Computed values

When perovskite KMgF3 (space group Pm-3m) is calculated with GGA-PBE (remark: doubtful), the hole effective mass m_h* harmonically averaged over directions is 2.525 m_0. We ran rev-vdW-DF2 on a (010)-oriented Sn₅Sb surface (space group Cm) (thickness t = 12.1 Å) (remark: doubtful) and found that its DOS within ~0.2 eV of E_F is 0.414 states/eV per atom. We ran GGA-PBEsol on Bi substituting for Ti in rutile TiO2 (space group P42/mnm) (1 in 8) (remark: doubtful) and found that its energy of substitution is 7.13 eV. We ran optB88-vdW on 1T-titanium diselenide and found that its DOS within ~0.2 eV of E_F is 0.269 states/eV per atom and its mean Fermi velocity ⟨v_F⟩ is 3.477 10⁵ m/s. When HfTiN (space group Cmmm) is calculated with RPBE (remark: doubtful: it includes the strain energy of another functional's geometry), the enthalpy of formation is -1.13 eV/atom. We ran HSE03 on a (112̄0)-oriented PbSnSe₂ surface (space group R3̄m) (thickness t = 8.7 Å) and found that its calculated lowest direct bandgap is 1.337 eV. We ran HSE on a 2D sheet of BiSbSTe₂ and found that its calculated largest gap near E_F is 1.208 eV and its calculated HOMO-LUMO gap is 1.208 eV. When ordered Sn₀.₂₅Ge₀.₁₂₅Si₀.₆₂₅ (space group R3m) is calculated with MACE-MPA-0 (machine-learned potential), the K_0 is 72 GPa.